First-principles data

- InAl4NAs4 (Imm2): MACE-MPA-0 (machine-learned potential) Hill shear modulus 29.64 GPa, VRH Young's modulus 79.31 GPa, Poisson's ratio νH in the Hill approximation 0.338, Vickers hardness predicted by an empirical model 4.476 GPa, vL (polycrystal) 5.353 km s⁻¹, S-wave velocity of the polycrystalline material 2.648 km s⁻¹
- NaLiMgTe2 (P3m1): r2SCAN+D3(BJ) hole conductivity effective mass (directional harmonic mean) 0.690 m_e